crystal  case  theory  remark  result
CH3CC* → CH2CC* + H* on Co(0001)  -  harmonic transition-state theory on RPBE//rev-vdW-DF2  -  base-10 logarithm of the forward reaction rate constant in s⁻¹ at 200 °C 4.2; base-10 logarithm of the forward reaction rate constant in s⁻¹ at 300 °C 5.7; base-10 logarithm of the forward reaction rate constant in s⁻¹ at 400 °C 6.8; log10 k_b (s⁻¹ per site, unit coverages) at 300 °C 8.8
N at the Σ11 (332)[1-10] symmetric tilt grain boundary in bcc Mo  most stable interstitial site, one solute atom per 0.93 nm²  DFT-r2SCAN  this method missed its lab check  energy change on moving the solute from an interstitial site in bulk Mo to the segregation site -2.26 eV